Computed values

Q: What does r²SCAN+rVV10 give for a normal As-As bond close to the interface between Al2O3 and the As-terminated GaAs(001) surface (1.0 Å into the GaAs from interface 1, the upper As-terminated (001) face of GaAs against Al2O3, total charge 0, reaction: As-As + NH3 → As-NH2 + H-As) (remark: one path at one site in one model; the products have a lower arrangement; not checked against measurements)?
A: The energy of the final state relative to the neutral site alone and NH3 in the gas is 0.90 eV.